Computed values

crystal & symmetry & functional & κ_ph,a (300 K, r2SCAN BTE) [W/(m K)] & κ_lat,b (300 K, BTE, r2SCAN) [W/(m K)] & c-axis lattice thermal conductivity at 300 K from the Boltzmann transport equation with r2SCAN [W/(m K)] & phonon MFP at 50% of cumulative κ_L at 300 K from the Boltzmann transport equation with r2SCAN [nm] & r2SCAN-BTE orientationally averaged lattice thermal conductivity at 300 K in the isotopically pure limit [W/(m K)] & proportion of heat-carrying phonon scattering due to four-phonon interactions in an r2SCAN BTE calculation at 300 K [%] \\
\hline
GePo2O6 & P21/c & DFT-r2SCAN & 7.18 & 2.87 & 3.98 & 33.2 & 4.55 & 6.1 \\
GaLuO3 & P6_3cm & DFT-r2SCAN & 14.31 & 14.31 & 17.25 & 141.9 & 15.32 & 3.2 \\